Computed values

[HSE] tetragonal SrBaRb2Sb2 (space group P-4m2): electron effective mass m* = 0.22 m₀
[MACE-MPA-0 (machine-learned potential)] orthorhombic Mo3Nb2Ti (space group Cmm2): average volume per atom = 16.8 A^3/atom